Compound; Space group; Theory; Crystal density [g/cm3]; Decomposition energy ΔE_d (compound minus competing phases) [meV atom⁻¹]; E_coh [eV/atom]; N(E_F) [per eV per atom]
HgSb2; I4122; r²SCAN; 7.54; 52; 1.80; 0.20